r²SCAN shifted to the HSE06 gap run on Na3NbO4 [C2/m] finished: zero-frequency electronic refractive index = 1.85, high-frequency relative permittivity = 3.41, RI at 589 nm = 1.88, long-wavelength Δn = 0.010, double refraction for 589 nm light = 0.012, Abbe number V_d = 33
r²SCAN+rVV10 run on C12H12CrO6 [R3c, rhombohedral] finished: ⟨V_Bader⟩(Cr) = 9.1 Å3, ⟨V_Bader⟩(H) = 6.0 Å3, ⟨V_Bader⟩(C) = 9.3 Å3, ⟨V_Bader⟩(O) = 16.6 Å3